DFT results

Q: What does RPBE + dilute-defect thermodynamics give for ScSi (Cmcm, orthorhombic) (Sc-rich by 0.2 at.%) (remark: the same calculation in r2SCAN missed its lab check on diffusion in compounds; a lower path may exist)?
A: The effective activation energy at 300 °C of diffusion by the Si vacancy, formation plus migration (along b) is 4.12 eV, the effective activation energy at 300 °C of diffusion by the Si antisite-vacancy pair, formation plus migration (along b) is 10.96 eV, the effective activation energy at 300 °C of diffusion by the divacancy, formation plus migration (along b) is 5.06 eV and the effective activation energy at 300 °C of diffusion by the Si interstitial, formation plus migration (along b) is 6.32 eV.

Task: estimate the r2SCAN + dilute-defect thermodynamics result for RhSi (Pnma) (0.2 at.% excess Rh) (remark: this method missed its lab check on diffusion in compounds).
Answer: effective activation energy at 300 °C of diffusion by the Si vacancy, formation plus migration (along a) 2.22 eV

Q: What does PBEsol + dilute-defect thermodynamics give for LaSi2 (I4_1/amd, tetragonal) (La-rich by 0.2 at.%) (remark: the same calculation in r2SCAN missed its lab check on diffusion in compounds)?
A: The effective activation energy at 300 °C of diffusion by the Si vacancy, formation plus migration (in the basal plane) is 0.31 eV and the effective activation energy at 300 °C of diffusion by the La antisite-vacancy pair, formation plus migration (in the basal plane) is 3.12 eV.

Task: estimate the RPBE + dilute-defect thermodynamics result for Hf2Si (I4/mcm, tetragonal) (Si-rich by 0.2 at.%) (remark: the same calculation in r2SCAN missed its lab check on diffusion in compounds; a lower path may exist).
Answer: effective activation energy at 300 °C of diffusion by the Si vacancy, formation plus migration (in the basal plane) 9.99 eV, effective activation energy at 300 °C of diffusion by the Hf antisite-vacancy pair, formation plus migration (in the basal plane) 14.84 eV, effective activation energy at 300 °C of diffusion by the Si antisite-vacancy pair, formation plus migration (in the basal plane) 4.56 eV, effective activation energy at 300 °C of diffusion by the divacancy, formation plus migration (in the basal plane) 7.93 eV, effective activation energy at 300 °C of diffusion by the Hf interstitial, formation plus migration (in the basal plane) 8.22 eV and effective activation energy at 300 °C of diffusion by the Si interstitial, formation plus migration (in the basal plane) 4.23 eV

Q: What does PBEsol + dilute-defect thermodynamics give for HfSi2 (Cmcm) (0.2 at.% excess Hf) (remark: the same calculation in r2SCAN missed its lab check on diffusion in compounds)?
A: The effective activation energy at 300 °C of diffusion by the Si vacancy, formation plus migration (along b) is 1.75 eV, the effective activation energy at 300 °C of diffusion by the Hf antisite-vacancy pair, formation plus migration (along b) is 2.69 eV and the effective activation energy at 300 °C of diffusion by the Si interstitial, formation plus migration (along b) is 5.66 eV.

Task: estimate the PBEsol + dilute-defect thermodynamics result for Ta2Si (I4/mcm, tetragonal) (Si-rich by 0.2 at.%) (remark: the same calculation in r2SCAN missed its lab check on diffusion in compounds).
Answer: effective activation energy at 300 °C of diffusion by the Si vacancy, formation plus migration (along c) 5.57 eV, effective activation energy at 300 °C of diffusion by the Ta vacancy, formation plus migration (along c) 4.95 eV, effective activation energy at 300 °C of diffusion by the Ta antisite-vacancy pair, formation plus migration (along c) 11.42 eV, effective activation energy at 300 °C of diffusion by the divacancy, formation plus migration (along c) 6.70 eV, effective activation energy at 300 °C of diffusion by the Si interstitial, formation plus migration (along c) 4.46 eV and effective activation energy at 300 °C of diffusion by the Ta interstitial, formation plus migration (along c) 9.25 eV

Task: estimate the PBEsol + dilute-defect thermodynamics result for TiSi (Pnma, orthorhombic) (Ti-rich by 0.2 at.%) (remark: the same calculation in r2SCAN missed its lab check on diffusion in compounds).
Answer: effective activation energy at 300 °C of diffusion by the Si vacancy, formation plus migration (along a) 3.56 eV, effective activation energy at 300 °C of diffusion by the Ti vacancy, formation plus migration (along a) 7.58 eV, effective activation energy at 300 °C of diffusion by the divacancy, formation plus migration (along a) 5.74 eV and effective activation energy at 300 °C of diffusion by the Si interstitial, formation plus migration (along a) 6.48 eV

Task: estimate the RPBE + dilute-defect thermodynamics result for ZrSi (Cmcm, orthorhombic) (Si-rich by 0.2 at.%) (remark: the same calculation in r2SCAN missed its lab check on diffusion in compounds).
Answer: effective activation energy at 300 °C of diffusion by the Si vacancy, formation plus migration (along a) 7.16 eV, effective activation energy at 300 °C of diffusion by the Zr antisite-vacancy pair, formation plus migration (along a) 13.45 eV, effective activation energy at 300 °C of diffusion by the divacancy, formation plus migration (along a) 5.54 eV and effective activation energy at 300 °C of diffusion by the Si interstitial, formation plus migration (along a) 4.28 eV

Task: estimate the r2SCAN + dilute-defect thermodynamics result for TiSi2 (Fddd, orthorhombic) (Ti-rich by 0.2 at.%, a < b < c) (remark: this method missed its lab check on diffusion in compounds).
Answer: effective activation energy at 300 °C of diffusion by the Si vacancy, formation plus migration (along c) 2.43 eV, effective activation energy at 300 °C of diffusion by the Ti vacancy, formation plus migration (along c) 8.00 eV, effective activation energy at 300 °C of diffusion by the Si interstitial, formation plus migration (along c) 3.51 eV and effective activation energy at 300 °C of diffusion by the Ti interstitial, formation plus migration (along c) 3.23 eV

Q: What does r2SCAN + dilute-defect thermodynamics give for LuSi (Cmcm, orthorhombic) (Si-rich by 0.2 at.%) (remark: this method missed its lab check on diffusion in compounds; a lower path may exist)?
A: The effective activation energy at 300 °C of diffusion by the Si vacancy, formation plus migration (along b) is 7.86 eV, the effective activation energy at 300 °C of diffusion by the Lu antisite-vacancy pair, formation plus migration (along b) is 13.60 eV, the effective activation energy at 300 °C of diffusion by the Si antisite-vacancy pair, formation plus migration (along b) is 2.44 eV and the effective activation energy at 300 °C of diffusion by the divacancy, formation plus migration (along b) is 5.48 eV.

Q: What does RPBE + dilute-defect thermodynamics give for ZrSi2 (Cmcm) (0.2 at.% excess Si) (remark: the same calculation in r2SCAN missed its lab check on diffusion in compounds)?
A: The effective activation energy at 300 °C of diffusion by the Si vacancy, formation plus migration (along a) is 2.71 eV and the effective activation energy at 300 °C of diffusion by the Si interstitial, formation plus migration (along a) is 3.10 eV.

Q: What does RPBE + dilute-defect thermodynamics give for VSi2 (P6_222, hexagonal) (Si-rich by 0.2 at.%) (remark: the same calculation in r2SCAN missed its lab check on diffusion in compounds)?
A: The effective activation energy at 300 °C of diffusion by the Si vacancy, formation plus migration (along c) is 3.57 eV, the effective activation energy at 300 °C of diffusion by the Si interstitial, formation plus migration (along c) is 4.12 eV and the effective activation energy at 300 °C of diffusion by the V interstitial, formation plus migration (along c) is 8.39 eV.

Q: What does PBEsol + dilute-defect thermodynamics give for Ni2Si (Pnma, orthorhombic) (Si-rich by 0.2 at.%) (remark: the same calculation in r2SCAN missed its lab check on diffusion in compounds; a lower path may exist)?
A: The effective activation energy at 300 °C of diffusion by the Si vacancy, formation plus migration (along c) is 5.02 eV, the effective activation energy at 300 °C of diffusion by the Ni antisite-vacancy pair, formation plus migration (along c) is 8.38 eV and the effective activation energy at 300 °C of diffusion by the divacancy, formation plus migration (along c) is 3.79 eV.

Task: estimate the r2SCAN + dilute-defect thermodynamics result for HfSi (Pnma) (0.2 at.% excess Hf) (remark: this method missed its lab check on diffusion in compounds).
Answer: effective activation energy at 300 °C of diffusion by the Si vacancy, formation plus migration (along a) 3.79 eV, effective activation energy at 300 °C of diffusion by the Hf antisite-vacancy pair, formation plus migration (along a) 3.54 eV and effective activation energy at 300 °C of diffusion by the Si interstitial, formation plus migration (along a) 8.02 eV

Task: estimate the r2SCAN + dilute-defect thermodynamics result for Rh2Si (Pnma, orthorhombic) (Si-rich by 0.2 at.%) (remark: this method missed its lab check on diffusion in compounds; a lower path may exist).
Answer: effective activation energy at 300 °C of diffusion by the Si vacancy, formation plus migration (along c) 6.41 eV, effective activation energy at 300 °C of diffusion by the Rh antisite-vacancy pair, formation plus migration (along c) 10.15 eV and effective activation energy at 300 °C of diffusion by the divacancy, formation plus migration (along c) 4.96 eV

Task: estimate the r2SCAN + dilute-defect thermodynamics result for TaSi2 (P6222) (0.2 at.% excess Si) (remark: this method missed its lab check on diffusion in compounds).
Answer: effective activation energy at 300 °C of diffusion by the Si vacancy, formation plus migration (in the basal plane) 3.49 eV, effective activation energy at 300 °C of diffusion by the Ta antisite-vacancy pair, formation plus migration (in the basal plane) 10.45 eV and effective activation energy at 300 °C of diffusion by the Si interstitial, formation plus migration (in the basal plane) 3.66 eV